Computed values

- Fr2Cu2Br3Cl3 (R-3m): DFT (PBEsol) cell volume per atom 25.6 Å3/atom
- Zr3Sc3Rh4In6 (Amm2): r2SCAN meta-GGA D_calc 7.850 g cm⁻³, average nearest-neighbor distance 2.826 Å, unit cell dimension a 6.667 Å, cell length b 12.88 Å, lattice parameter c 7.435 Å, average distance from the Zr site to its 12 nearest neighbors 3.056 Å
- CsScTe2 (P63/mmc): HSE06 hybrid DFT formation energy from the elements -1.44 eV/atom
- ScAuSn (P-6m2): PET-MAD-S 1.6 (machine-learned potential) lowest q = 0 optical phonon frequency ν_opt (minus sign if imaginary) 35.32 cm^-1
- Rb2SnCl4 (C2/m): HSE06 hybrid DFT (remark: doubtful: it relaxed to a cell whose proportions differ from the given one's by over 8%) calculated bandgap 3.56 eV
- TaNb2Cr2N5 (Imm2): r2SCAN+rVV10 calculated bandgap 0.00 eV
- Mn5Pd (P-3m1), fixed Co5Pd cell: HSE06 hybrid DFT density of states within about 0.2 eV of the Fermi energy 0.444 states/eV per atom, spin polarisation of the electronic states near the Fermi level -13.05 %, maximum site-projected spin moment 3.532 Bohr magnetons
- Pd3Si4 (R-3m): DFT (PBEsol) formation energy from the elements -0.40 eV/atom